First-principles data

Mn7(HPO4)4(PO4)2 (space group P-1, no. 2) by r2SCAN+U → per-atom electron population of the occupied Mn(3d) states 5.2, occupied Mn 3d band centre relative to the VBM -2.44 eV, per-atom electron population of the occupied H(1s) states 0.4, occupied H 1s band centre relative to the VBM -9.26 eV, per-atom electron population of the occupied P(3p) states 1.1, occupied P 3p band centre relative to the VBM -6.68 eV
ordered Ba1.5Sr0.5Pt (space group C2/m, no. 12) by r2SCAN+rVV10 → per-atom electron population of the occupied Ba(5p) states 6.0, occupied Ba 5p band center relative to the Fermi level -14.07 eV, per-atom electron population of the occupied Pt(5d) states 9.5, occupied Pt 5d band center relative to the Fermi level -2.94 eV
Y2MnRh3 (space group R-3m, no. 166) by r2SCAN meta-GGA → per-atom electron population of the occupied Y(4d) states 2.1, occupied Y 4d band center relative to the Fermi level -2.38 eV, per-atom electron population of the occupied Mn(3d) states 5.5, occupied Mn 3d band center relative to the Fermi level -2.88 eV, per-atom electron population of the occupied Rh(4d) states 8.4, occupied Rh 4d band center relative to the Fermi level -2.47 eV
Zr6NiPb2 (space group P-62m, no. 189) by r2SCAN meta-GGA → per-atom electron population of the occupied Pb(6p) states 3.0, occupied Pb 6p band center relative to the Fermi level -2.54 eV
Lu(NH3)Br3 (space group P-1, no. 2) by r2SCAN+rVV10 → per-atom electron population of the occupied H(1s) states 0.4, occupied H 1s band centre relative to the VBM -6.29 eV, per-atom electron population of the occupied Br(4p) states 5.4, occupied Br 4p band centre relative to the VBM -1.34 eV
C30H28N2NiS4 (space group P-1, no. 2) by r2SCAN+rVV10 → per-atom electron population of the occupied N(2p) states 2.9, occupied N 2p band centre relative to the VBM -6.22 eV, per-atom electron population of the occupied H(1s) states 0.7, occupied H 1s band centre relative to the VBM -6.54 eV, per-atom electron population of the occupied Ni(3d) states 8.8, occupied Ni 3d band centre relative to the VBM -1.01 eV
ScInSn2 (space group P4/mmm, no. 123) by r2SCAN meta-GGA → per-atom electron population of the occupied Sn(5s) states 1.5, occupied Sn 5s band center relative to the Fermi level -7.03 eV, per-atom electron population of the occupied Sn(5p) states 2.7, occupied Sn 5p band center relative to the Fermi level -2.81 eV
C22H18F4I2N2S2 (space group P-1) by r2SCAN+rVV10 → per-atom electron population of the occupied C(2p) states 2.7, occupied C 2p band centre relative to the VBM -5.08 eV, per-atom electron population of the occupied H(1s) states 0.6, occupied H 1s band centre relative to the VBM -5.87 eV, per-atom electron population of the occupied N(2p) states 3.9, occupied N 2p band centre relative to the VBM -6.53 eV
AgMnBrCl6 (space group C2, no. 5) by r2SCAN+U+rVV10 → per-atom electron population of the occupied Ag(4d) states 9.5, occupied Ag 4d band centre relative to the VBM -3.44 eV, per-atom electron population of the occupied Mn(3d) states 5.1, occupied Mn 3d band centre relative to the VBM -3.96 eV, per-atom electron population of the occupied Br(4p) states 4.9, occupied Br 4p band centre relative to the VBM -1.86 eV
Y2Ir3CuGe4 (space group P-4m2, no. 115) by r2SCAN meta-GGA → per-atom electron population of the occupied Ge(4s) states 1.4, occupied Ge 4s band center relative to the Fermi level -9.56 eV, per-atom electron population of the occupied Ge(4p) states 2.9, occupied Ge 4p band center relative to the Fermi level -3.99 eV
TaNb6Ir (space group Cmmm) by r2SCAN meta-GGA → per-atom electron population of the occupied Ta(5d) states 4.0, occupied Ta 5d band center relative to the Fermi level -1.74 eV, per-atom electron population of the occupied Nb(4d) states 4.2, occupied Nb 4d band center relative to the Fermi level -1.93 eV, per-atom electron population of the occupied Ir(5d) states 7.8, occupied Ir 5d band center relative to the Fermi level -3.50 eV
Mn2Pd9Zn (space group P4/mmm, no. 123) by r2SCAN meta-GGA → per-atom electron population of the occupied Mn(3d) states 5.4, occupied Mn 3d band center relative to the Fermi level -2.91 eV, per-atom electron population of the occupied Pd(4d) states 9.4, occupied Pd 4d band center relative to the Fermi level -2.67 eV, per-atom electron population of the occupied Zn(3d) states 10, occupied Zn 3d band center relative to the Fermi level -6.98 eV
K3EuF7 (space group Cm) by r2SCAN meta-GGA → per-atom electron population of the occupied F(2p) states 5.6, occupied F 2p band centre relative to the VBM -1.17 eV
La2PtAu2 (space group C2/m, no. 12) by r2SCAN meta-GGA → per-atom electron population of the occupied La(5d) states 2.1, occupied La 5d band center relative to the Fermi level -2.71 eV, per-atom electron population of the occupied La(4f) states 0.2, occupied La 4f band center relative to the Fermi level -2.57 eV, per-atom electron population of the occupied Pt(5d) states 9.0, occupied Pt 5d band center relative to the Fermi level -3.27 eV
Sc2Ni3In5 (space group Cmc21, no. 36) by r2SCAN meta-GGA → per-atom electron population of the occupied In(5p) states 2.3, occupied In 5p band center relative to the Fermi level -3.17 eV
Cs4NaHf3H2F19 (space group P21/m, no. 11) by r2SCAN meta-GGA → per-atom electron population of the occupied F(2p) states 5.6, occupied F 2p band centre relative to the VBM -1.41 eV
ordered Zr0.5Ti0.5Ni2 (space group F-43m, no. 216) by r2SCAN meta-GGA → per-atom electron population of the occupied Zr(4d) states 3.2, occupied Zr 4d band center relative to the Fermi level -2.80 eV, per-atom electron population of the occupied Ti(3d) states 2.8, occupied Ti 3d band center relative to the Fermi level -2.14 eV, per-atom electron population of the occupied Ni(3d) states 8.8, occupied Ni 3d band center relative to the Fermi level -2.40 eV
Ti6CrGa2 (space group P-62m, no. 189) by r2SCAN meta-GGA → per-atom electron population of the occupied Ga(4p) states 2.7, occupied Ga 4p band center relative to the Fermi level -2.29 eV
Pb2NbO2(SeO3)2Br (space group P21) by r2SCAN meta-GGA → per-atom electron population of the occupied Pb(6s) states 1.9, occupied Pb 6s band centre relative to the VBM -5.62 eV, per-atom electron population of the occupied Pb(6p) states 0.9, occupied Pb 6p band centre relative to the VBM -2.85 eV, per-atom electron population of the occupied Nb(4d) states 2.6, occupied Nb 4d band centre relative to the VBM -3.91 eV
Mg2AuGa3 (space group Pmm2) by r2SCAN meta-GGA → per-atom electron population of the occupied Au(5d) states 9.7, occupied Au 5d band center relative to the Fermi level -5.49 eV, per-atom electron population of the occupied Ga(4s) states 1.3, occupied Ga 4s band center relative to the Fermi level -6.80 eV, per-atom electron population of the occupied Ga(4p) states 2.7, occupied Ga 4p band center relative to the Fermi level -3.65 eV
Y3CoAlS7 (space group P63, no. 173) by r2SCAN meta-GGA → per-atom electron population of the occupied Y(4d) states 1.7, per-atom electron population of the occupied Co(3d) states 7.4, occupied Co 3d band centre relative to the VBM -2.53 eV, per-atom electron population of the occupied Al(3p) states 1.6, per-atom electron population of the occupied S(3p) states 4.8, occupied S 3p band centre relative to the VBM -2.65 eV
Sr3Mg4Au4 (space group Immm, no. 71) by r2SCAN meta-GGA → per-atom electron population of the occupied Au(5d) states 9.9, occupied Au 5d band center relative to the Fermi level -4.90 eV
RbNa2TaO4 (space group I-42m, no. 121) by r2SCAN meta-GGA → per-atom electron population of the occupied Rb(4p) states 6.0, occupied Rb 4p band centre relative to the VBM -8.46 eV, per-atom electron population of the occupied Ta(5d) states 2.6, occupied Ta 5d band centre relative to the VBM -2.14 eV, per-atom electron population of the occupied O(2p) states 5.0, occupied O 2p band centre relative to the VBM -1.09 eV
Na4NiTeO6 (space group P-1, no. 2) by r2SCAN+U → per-atom electron population of the occupied O(2p) states 5.2, occupied O 2p band centre relative to the VBM -2.33 eV